First-principles data

Formula, Space group, System, Method, Result
monoclinic Mo2Ir3Co3, Pm, +0.5% uniaxial strain along [100], DFT-r2SCAN, longest Ir bond length in the first coordination shell 2.780 angstrom; average transverse strain -0.131 %
triclinic C6H22Br4N2Sn, P-1, at 1 GPa, HSE06+D3(BJ), CBM effective mass 0.92 m₀